Simulation summary

## Ir4Mn3 (I4/mmm, No. 139), pair: Ir Mn
PET-OMATPES, in a cluster expansion on structures that the potential relaxed and DFT didn't results
cluster-expansion ordering energy based on a machine-learned interatomic potential: 58 meV atom⁻¹

## Ni9Ti2Hf (R-3m, No. 166), pair: Hf Ti
PET-OMATPES, in a cluster expansion on structures that the potential relaxed and DFT didn't results
cluster-expansion ordering energy based on a machine-learned interatomic potential: -6 meV atom⁻¹